Compound, Space group, Case, Functional, Work function [eV]
Ca2Pd2In, C2/c, "(001) surface, ending in half a plane of In over Ca", r2SCAN meta-GGA, 3.18
Ga2LaRh3(0001) slab, #191, LaGa2 termination above 3 Rh, r2SCAN meta-GGA, 3.78
Cu2ZnGeTe2S2, Fmm2, "(001) surface, ending in 2 Te over Ge", r2SCAN meta-GGA, 4.78
Ge2MgTm2(100) slab, #127, Ge termination above Tm, r2SCAN meta-GGA, 3.99
NbMnGe, P-62m, "(11-21) surface, ending in 2 Ge over 2 Nb", r2SCAN meta-GGA, 4.49
CCaGeRu2(112) slab, #63, Ru termination above Ge, r2SCAN meta-GGA, 4.04
Mg13Al14, Im-3m, "(100) surface, ending in Mg5Al4 over 4 Mg", r2SCAN meta-GGA, 3.62
BiPb3Pt(210) slab, #136, "half a plane of Pb termination above Bi, half a plane of Pb, Pt, Pb, Pb, Pb and 2 Pb", r²SCAN+rVV10, 3.94